crystal  symmetry  system  theory  remark  energy of the cheapest swap of two unlike atoms [eV]
BaHfN<sub>2</sub>  P4/nmm  -  r2SCAN meta-GGA  -  3.20
AgCdSb  F-43m  -  r2SCAN meta-GGA  -  0.36
Sc3AlN2  P63/mmc  -  r2SCAN meta-GGA  -  2.49
ScMn<sub>6</sub>GaGe<sub>5</sub>  P-6m2  -  r2SCAN meta-GGA  -  0.05
Co<sub>3</sub>Rh  P-6m2  -  r2SCAN meta-GGA  -  -0.28
CdSnSbP  Cc  -  r2SCAN+rVV10  -  0.76
La<sub>4</sub>AgTe<sub>3</sub>  P2/c  -  r2SCAN meta-GGA  -  0.04
AgZnGaTe<sub>3</sub>  C222<sub>1</sub>  elements: metals  r2SCAN+rVV10  -  0.20
AgZnGaSe<sub>3</sub>  Cm  -  HSE06 hybrid DFT  -  0.21
SrLu<sub>2</sub>Se<sub>4</sub>  Pnma  elements: metals  r2SCAN meta-GGA  -  1.73
RbAuTe  Pmma  -  r2SCAN meta-GGA  another defect is cheaper  2.15
AgCuHgGeS<sub>4</sub>  I-4  -  r2SCAN meta-GGA  -  0.11
ZrIr<sub>2</sub>In<sub>7</sub>  I4/mmm  -  r2SCAN meta-GGA  -  0.53
RuCuZn<sub>2</sub>  P4/mmm  -  r2SCAN meta-GGA  -  0.44
Zn<sub>4</sub>TeSe<sub>3</sub>  I-42m  elements: metals  r2SCAN+rVV10  -  5.24
CuMg2GaS4  I-42m  -  r2SCAN meta-GGA  -  0.27